{"compound": "YHf", "space_group": "C2/m", "method": "GGA-PBE", "remark": "doubtful: it includes the strain energy of another functional's geometry", "ΔH_mix from the P63/mmc end members Y and Hf [meV/atom]": 160.7}